Computed values

| Formula | System | Theory | Remark | ε(-2/-3) − E_VBM, In0.5Ga0.5As [eV] |
|---|---|---|---|---|
| Ga-site vacancy close to the Al2O3/In0.5Ga0.5As(001) interface (As-terminated substrate) | 5.4 Å deep in In0.5Ga0.5As, measured from interface 1 (upper As-terminated (001) face of In0.5Ga0.5As against Al2O3), 4 As neighbours | r2SCAN meta-GGA | one site in one model; one charge is only metastable; the same calculation in HSE06 missed its lab check | 0.35 |